Simulation summary

## a-In–Ga–Zn–O with cation ratio In:Ga:Zn = 1:4:1, O atom (neighbours Ga at 1.86 Å (which has 5 O), Ga at 1.89 Å (5 O), In at 2.11 Å (5 O)), defect-free, quenched sample 7
DFT (r2SCAN) results
remark: not checked against measurements; a learned potential made the glass
O 1s binding energy shift in the initial-state approximation, relative to the O mean in the pristine film: -0.29 eV

## SiO2(101) (α-cristobalite, 4.9 single silanols/nm²), band of the O-H stretch of weakly hydrogen-bonded OH bonded to Si (the 3rd highest in wavenumber of 3 such; one mode per cell) at the reacting site after the step O-H* + HfI4 → O-HfI3* + HI, 1.6 nm² cell
rev-vdW-DF2 results
remark: the product may have lower forms
mean length of the bonds involved in the stretch: 0.982 Å

## Hf (P63/mmc), interstitial C, under 1 bar each of CH4 and H2, if no compound forms
DFT (r2SCAN) results
remark: this method missed its lab check on heats of solution; beyond the dilute limit, so only a formal value
log10 of the carbon solubility (atoms per host atom) at 100 °C: 21.6
log10 of the carbon solubility (atoms per host atom) at 400 °C: 14.3
log10 of the carbon solubility (atoms per host atom) at 800 °C: 11.2

## a parallel bilayer of GaSe-type AlSe on PtSe2 in AbC BccB stacking, sites lettered from the bottom, anions in capitals, strained to a common lattice
DFT (LDA) results
remark: not checked against measurements
energy relative to AbC AbbA stacking: 3.81 meV per unit cell
vertical distance between the nearest atomic planes of adjacent layers: 3.071 Å
ΔV (top vacuum − bottom vacuum): 182.6 mV
interlayer shear mode frequency in the rigid-layer approximation: 14.2 cm^-1
rigid-layer breathing mode frequency: 28.8 cm^-1

## amorphous InGaZnO4 slab bearing 6.9 OH per square nanometer of surface, band of the symmetric C-H stretch of CH3 bonded to C (one mode per cell) at the reacting site after the step O-H* + ZnEt2 → O-ZnEt* + C2H6, 1.2 nm² cell
DFT-PBEsol results
remark: not checked against measurements; one small patch, and a learned potential made the glass; the product may have lower forms
integrated IR absorption intensity per cell, polarised along the surface normal: 7.4 km/mol

## amorphous In-Ga-Zn oxide (In:Ga:Zn = 3:2:1), O atom (neighbours Ga at 1.83 Å (which has 3 O), Ga at 1.88 Å (4 O), Zn at 2.01 Å (4 O); 1.74 Å from the defect) at an O vacancy (charge 0; the missing O was bonded to 1 In, 1 Ga and 1 Zn; nearest metals Zn at 2.1 Å, In at 2.3 Å, Ga at 2.5 Å, Ga at 2.6 Å and Zn at 3.2 Å)
r2SCAN ΔSCF results
remark: not checked against measurements; a learned potential made the glass
O 1s chemical shift in binding energy, referenced to the average of all O sites in the defect-free film: 0.01 eV

## isolated Cu adatom on Pt(111) covered with 0.25 ML of I
DFT-PBEsol results
remark: not checked against measurements; the search for paths was incomplete; the added element's arrangement is assumed
Ed (hopping, easiest direction): 0.352 eV

## a-In–Ga–Zn–O with cation ratio In:Ga:Zn = 5:1:3, nearest metal to an H on metal at an O vacancy holding one H (charge +1)
r2SCAN ΔSCF results
remark: not checked against measurements; a learned potential made the glass; some sites include a lasting rearrangement of the glass
1-standard-deviation spread of the Zn 2p XPS chemical shift over the 6 sites at which that atom is zinc: 0.19 eV

## ordered GeSe0.25S0.75 (P-1), Au_{Ge} center, an ordered alloy, on the 2i site with 2 S + 1 Se neighbours at a mean 2.48 Å
hybrid DFT (HSE06) results
remark: spin-orbit coupling matters here, and is left out; less sure for a partly filled d or f shell; a charge may not be stable
ε(1+/0) − Ev: 0.08 eV
Ec − ε(1+/0): 1.55 eV
ε(0/1-) − Ev: 0.22 eV
Ec − ε(0/1-): 1.42 eV

## aqueous cleavage of the Ge-Ge bond of GeH2-Ge on an edge of a ten-atom cage cut from germanium and capped with H, as on a (100) face (a cluster model of germanium) by HF2⁻, 3 further explicit waters, etchant at 1 mol/L, direct path with no adduct
LC-ωPBE-D3(BJ)/SMD//B3LYP-D4 results
remark: this method missed its lab check; the change with temperature is unreliable; rough, as its top isn't a saddle; ωB97M-V's barriers for Ge and SiGe are far above those from measured etch rates
log₁₀(k_TST/s⁻¹) per bond (80 °C, [etchant] = 1 M): -14.2

## Ta (P4_2/mnm), S_{i} center, most stable site, S next to 7 Ta, S taken from H2S with release of H2
DFT (r2SCAN) results
remark: not checked against measurements
heat of solution without zero-point correction: -0.41 eV
zero-point-corrected energy of solution ΔE_sol: -0.48 eV

## indium gallium oxide (amorphous, 1 In per 1 Ga), O atom (bonded to 3 In and 1 Ga; 2.72 Å from the defect) at an O vacancy holding two H (charge +2; as one H on metal and a hydroxyl; the missing O was bonded to 3 Ga; nearest metals Ga at 1.9 Å, Ga at 2.0 Å, Ga at 2.4 Å, In at 3.3 Å and Ga at 3.3 Å)
HSE06 on r2SCAN geometries results
remark: such values missed their lab check; a learned potential made the glass
oxygen-17 quadrupolar coupling C_Q: -1.73 MHz

## gallium zinc oxide (amorphous, 5 Ga per 1 Zn), O atom (bonded to 2 Ga and 1 Zn; 3.01 Å from the defect) at an O vacancy with one H 2.4 Å away (charge -1; as H on metal; the missing O was bonded to 3 Ga; the metals nearest to the vacant site are Ga at 1.5 Å, Ga at 1.7 Å, Ga at 2.1 Å, Ga at 3.1 Å and Zn at 3.4 Å)
HSE06 on r2SCAN geometries results
remark: such values missed their lab check; a learned potential made the glass; metals trap two of the electrons; the sign means little, as η is near 1
oxygen-17 quadrupolar coupling C_Q: 5.26 MHz

## Ga2O3 in the amorphous phase, O atom (neighbours Ga at 1.84 Å (which has 4 O), Ga at 1.85 Å (4 O), Ga at 2.11 Å (6 O); 3.77 Å from the defect) at an O vacancy (charge +2; the missing O was bonded to 3 Ga; nearest metals Ga at 1.6 Å, Ga at 2.5 Å, Ga at 2.7 Å, Ga at 3.2 Å and Ga at 3.3 Å)
LAK with a full core hole on r2SCAN geometries results
remark: such values missed their lab check; a learned potential made the glass
O K-edge XAS onset shift vs. the same atom in the defect-free structure: 0.32 eV
O K-edge XAS centroid shift vs. the same atom in the defect-free structure: 0.09 eV

## product complex for the gas-phase ligand-exchange reaction Zr(CH3)Cl3 + Al(CH3)3 → Zr(CH3)2Cl2 + Al(CH3)2Cl, singlet
ωB97X-D3(BJ) results
Al–Cl distance (bond formed in the reaction): 2.25 Å
Al-Cl Mayer bond order (bond formed by the reaction): 0.70

## Mo-O bond breaking by H3PO4(aq) in MoO3 modeled as a MoO2(OH)-OMoO2OH cluster, 3 further explicit waters, etchant at 1 mol/L, a path on which the metal first binds the new group
ωB97M-V/SMD//B3LYP-D4 results
remark: this method missed its lab check; the metal has fewer neighbors than in many solids, so may react far more easily than its film; the metal may hold too few waters; ωB97M-V's barriers on metals are below measured ones; forms with a further bridge, which can be much lower, were left out
gas-phase electronic term ΔE‡_gas of the Gibbs energy of activation at 25 °C: 9.0 kJ/mol
ΔΔG‡_solv (continuum model, 25 °C): 38.0 kJ/mol
ΔZPVE term in ΔG‡ (25 °C): -9.9 kJ/mol
thermal enthalpy correction to ΔG‡ (excluding ZPE) at 25 °C: 0.3 kJ/mol
entropic contribution (−TΔS‡) to the Gibbs free energy of activation at 25 °C: -1.7 kJ/mol

## ordered Mg0.25Zn0.75Se (P-43m), La_{Mg} center, an ordered alloy
HSE06 + a hydrogenic model with r2SCAN's band mass results
remark: less sure for a partly filled d or f shell; the host's gap may be too narrow; this method missed its lab check
ε(1+/0) − Ev: 2.61 eV
Ec − ε(1+/0): 0.03 eV

## V2AlC (P63/mmc), Zn migration by the vacancy mechanism, on Al's site, paired with a vacancy of Al
DFT (r2SCAN) results
μ(Zn) at the transition state: 0 μ_B
relaxation volume at the saddle point: 0.9 Å³
shortest Zn–V separation in the transition-state geometry: 2.71 Å
shortest Zn–Al separation in the transition-state geometry: 2.79 Å

## N1 Zr1 (Fm-3m), vacancy-mediated migration of scandium, on Zr's site, paired with a vacancy of Zr
PBEsol on r2SCAN geometries results
remark: not checked against measurements; activation energies built on it missed their lab check
migration energy for three-dimensional diffusion: 4.56 eV
highest saddle-point energy for solute jumps, relative to the most stable solute–vacancy pair: 3.86 eV

## hydroxylated monoclinic ZrO2(-111) surface (4.5 bridging OH/nm²), N atom (bonded to 2 C and Si, and to Zr of the surface; one of 2 alike) of intact adsorbed SiH(NMe2)3, coverage 0.75 per nm²
HSE06 ΔSCF on r2SCAN+rVV10 geometries results
remark: its lab check passed, but had no case like this; a bond of the surface opens
N 1s BE (vs. E_vac of the adsorbate-free surface, one-point calibration to experiment): 403.98 eV

## N on Si's site with added H near the interface of SiO2 on Si0.75Ge0.25(001) strained to Si, 2.4 Å into the Si0.75Ge0.25 from interface 1
TASK results
remark: one site in one model; shallow levels aren't counted; includes a wider rearrangement of the stack
q(EF = E_VBM), Si0.75Ge0.25: 0.00 e
stable charge state at the CBM of Si0.75Ge0.25: -1 e

## gas-phase dissociative ionization e⁻ + AlMe2(hmds) → AlMe2 + hmds⁺ (rearranged) + 2 e⁻, hmds: bis(trimethylsilyl)amido
PBE0-D3(BJ)//ωB97X-D3(BJ) results
remark: not checked against measurements
thermochemical threshold at 0 K: 10.31 eV

## the aqueous cleavage of the Si-O bond of Si(OH)3-OH by acid hydrolysis with H3O⁺, 6 further explicit waters, etchant at 1 mol/L, an alternative to the lowest path found, associative path
ωB97M-V/SMD//B3LYP-D4 results
remark: this method missed its lab check; probably too high, as the hydronium must stay beside the bond
free energy of activation ΔG_act (25 °C, max. rise from reactants or any prior minimum): 63.9 kJ/mol

## near-interface Ga dangling bond (3 × N back bonds) with OH added, Si3N4 on polar Al0.25Ga0.75N faces, 0.6 Å into the Al0.25Ga0.75N from interface 1, the metal face, (0001), of Al0.25Ga0.75N against Si3N4
DFT (r2SCAN) results
remark: one site in one model; the site was built around H, so may be tight; a lower structure may be missing; the passivant also bonds to other atoms; its depth differs with its charge; not checked against measurements
passivation energy relative to molecular O2 and H2, EF at Al0.25Ga0.75N mid-gap, negative when exothermic: -4.32 eV
passivation energy using H2O, liberating 1/2 H2, negative when exothermic, with EF at gap centre of Al0.25Ga0.75N: -1.83 eV